Calculated properties

Within r²SCAN, Zr4GaC2 in P6_3/mmc is found to have a magnetization M of 0.00 μB per atom.
Within r2SCAN+rVV10, Y6CuAg2 in P-62m is found to have a magnetization M of 0.32 μB per atom.